First-principles data

| formula | space group | case | method | substitutional energy [eV] |
|---|---|---|---|---|
| Nb2AsP | C2, monoclinic | P-site C (site 2 of 2), 1 in 9 | DFT-PBEsol | 2.88 |
| Ti10Ga3As3 | P-62m, hexagonal | Ti-site Nb (next to 2 As, 3 Ga and 10 Ti), 1 in 20 | r²SCAN+rVV10 | 0.40 |